{"compound": "In₂GaAlN₄", "space_group": "Pm, #6", "system": "cadmium at the aluminum position, 1-in-4 replacement", "method": "GGA-PBE", "a-axis lattice constant [Å]": 5.560, "length of lattice vector b [Å]": 3.403, "c [Å]": 5.886, "mean dopant-site bond length (CN = 4) [Å]": 2.289, "relative variation of the volume per atom [%]": 2.543}
{"compound": "ZnPb3", "space_group": "Pm-3m", "method": "MACE-MPA-0 (machine-learned potential)", "G_VRH [GPa]": 7.94, "isotropic Young's modulus in the Voigt–Reuss–Hill (VRH) scheme [GPa]": 22.40, "maximum phonon frequency at Γ (simulation cell) [cm^-1]": 72.63, "Poisson's ratio (Voigt–Reuss–Hill average)": 0.409, "longitudinal wave velocity of the polycrystalline aggregate [km/s]": 2.275, "polycrystalline transverse sound velocity [km/s]": 0.891}
{"compound": "zinc-blende gallium arsenide", "method": "HSE", "calculated largest spacing between adjacent energy levels near the Fermi level [eV]": 1.081, "calculated HOMO-LUMO energy gap ΔE_HL [eV]": 1.081, "measured": "band gap 1.42 eV (300 K, bulk)"}
{"compound": "ZrAl₃ (zirconium trialuminide)", "system": "(100) film, thickness of about 8 Å, with substitution of the outermost Al by Ir", "method": "GGA-PBE", "work function [eV]": 4.1}
{"compound": "Al2PSb", "space_group": "P-4m2", "system": "neutral Al-on-Sb antisite, 32-atom cell", "method": "GGA-PBE", "average outward displacement of the defect's nearest neighbors [Å]": -0.060, "maximum change in position of a host atom [Å]": 0.182}
{"compound": "Be₃ZnO₄", "space_group": "Amm2, #38", "system": "(110)-oriented surface, 3.9 Å thick film", "method": "GGA-PBEsol", "calculated bandgap [eV]": 3.5}
{"compound": "WGeSi", "space_group": "I4mm", "system": "(110) surface, 11.6 Å film", "method": "GGA-PBE", "work function [eV]": 4.3}
{"compound": "MnCoPdNi", "space_group": "Pmm2, #25", "method": "revPBE", "net spin moment [μB/atom]": 1.6}
{"compound": "CoNiCd₂Sb₈", "space_group": "P1̄, #2", "method": "SevenNet-l3i5 (machine-learned potential)", "enthalpy of formation [eV/atom]": -0.1}
{"compound": "SrHfO₃ (strontium hafnate)", "space_group": "Pnma, #62", "system": "tantalum at the hafnium position, 12.5% Ta doping", "method": "r²SCAN", "remark": "doubtful: the moment doesn't fit the electron count, so bands are partly filled on this k-mesh", "net spin magnetic moment per cell [μ_B]": 0.630, "highest spin moment of any atom [μ_B]": 0.175}
{"compound": "HfZrSi₂S₂", "space_group": "Imma, #74", "method": "GGA-PBE", "bulk elastic modulus [GPa]": 128}
{"compound": "GeSi₄C", "space_group": "Imm2, #44", "system": "(010)-oriented surface, 7.3 Å thick film", "method": "GGA-PBE", "work function [eV]": 4.8}
{"compound": "Sr₂RuSnO₆", "space_group": "I4/m, #87", "system": "nitrogen at the oxygen position (4-fold site), 8.33% N doping", "method": "GGA-PBE", "remark": "not the ground state; doubtful", "spin polarisation in the vicinity of the Fermi level [%]": -34.96, "net spin magnetic moment per cell [μ_B]": 2.396}
{"compound": "Sr₂LaRuO₆", "space_group": "R3̄, #148", "method": "r²SCAN", "highest spin moment of any atom [μ_B]": 1.666}
{"compound": "Ta₂Nb₂SiN₂", "space_group": "F222, #22", "method": "MACE-MPA-0 (machine-learned potential)", "average volume per atom [Å³/atom]": 14}
{"compound": "CdSnMoO6", "space_group": "P312", "system": "(11-20) surface, 5.3 Å film", "method": "GGA-PBE", "avg. NN distance r_NN [Å]": 1.893, "distance between the top and bottom atomic planes of the slab [Å]": 5.219, "minimum nearest-neighbour distance [Å]": 1.766}